compound; theory; remark; E_d on the upper terrace (hop mechanism) [eV]; E_a for hopping along the step foot [eV]; descent saddle-point energy for the hop mechanism, relative to the upper-edge adsorption site [eV]; E_ES (hopping), descent saddle relative to terrace saddle [eV]; step-descent barrier by exchange, from the upper step edge [eV]; E_ES (exchange), descent saddle relative to terrace saddle [eV]
single Al adatom at an Sb-substituted A-type step of Al(111), with every second edge atom replaced by Sb; r2SCAN+rVV10; "this method missed its lab check on barriers; the adatom is metastable, as it's lower once it enters or rearranges the surface; the added element's arrangement is assumed"; 0.048; 0.265; 0.452; 0.590; 0.022; 0.160